When the (01-11) surface of Lu5Zr3Co16 (space group P3m1) is calculated with DFT (r2SCAN), the surface energy is 1.98 J/m2.

We ran r2SCAN+rVV10 on MgBi2 (space group I4122) and found that its density is 7.44 g/cm³ and its cohesive energy is 2.41 eV/atom.

When ZnInAl2As3Se (space group R3m) is calculated with hybrid DFT (HSE06), the volume is 24.4 Å³/atom.

When Ca2TiNbO6 (space group P21/c) is calculated with DFT (r2SCAN), the energy above competing phases is 13 meV/atom and the cohesive energy is 6.50 eV/atom.

We ran DFT (r2SCAN) on SnCd5Cs2Se8 (space group C2/c, No. 15) and found that its volume is 32.8 Å³/atom.

When Ag3Tm3Sb4 (space group I-43d, No. 220) is calculated with r2SCAN+rVV10, the volume is 23.4 Å³/atom.

When half-Heusler RuZrTe is calculated with hybrid DFT (HSE06), the theoretical band gap is 1.75 eV.

When SnLuCsS4 (space group P-1, No. 2) is calculated with HSEsol, the theoretical band gap is 2.47 eV.

We ran r2SCAN+U on Cr7Ag3O12 (space group P63/mcm, No. 193) and found that its shear modulus is 57 GPa and its Young's modulus is 153 GPa.

We ran DFT (r2SCAN) on PtFeP6 (space group Pn-3, No. 201) and found that its formation energy is -0.52 eV/atom.

We ran DD-r2SCANH with spin-orbit coupling on hafnium carbodiimide (space group Pbcn, No. 60) and found that its excess of the least direct gap over the band gap by DD-r2SCANH is 0.03 eV.

When Mo7Mn2Zn3Mg3ON14 (space group P3m1, No. 156) is calculated with DFT (r2SCAN), the formation energy is -0.81 eV/atom.

When ReV4Si3 (space group I4/mcm, No. 140) is calculated with DFT (r2SCAN), the net magnetic moment is 0.00 μB/atom.

We ran strained cells' stresses (r2SCAN) on ordered Mg0.5Cd0.5SnO3 (space group R3, No. 146) (temperature: 300, bands: hse06, carriers: electrons, doping: 19) and found that its longitudinal modulus, as AMSET was given it is 240 GPa.

We ran rev-vdW-DF2 on Y3C12P2 (space group P-3m1, No. 164) and found that its formation energy is -0.44 eV/atom.

When Zn3Ge2Te5 (space group R3m, No. 160) is calculated with r2SCAN with independent particles and HSE06's gap, where absorption reaches 1 per μm (remark: by direct transitions alone, 0.06 eV above the indirect gap), the photon energy at which absorption reaches 1 per μm is 1.28 eV.